non-crystalline InGaZnO4 formed by cooling at 3 kelvin per picosecond, O atom (bonded to 1 In, 1 Ga and 1 Zn at 1.85 to 2.08 Å), quenched, defect-free, sample ID 7; DFT-r2SCAN (remark: such values missed their lab check; a learned potential made the glass); quadrupole coupling C_Q of ¹⁷O 3.73 MHz; field-gradient asymmetry η 0.76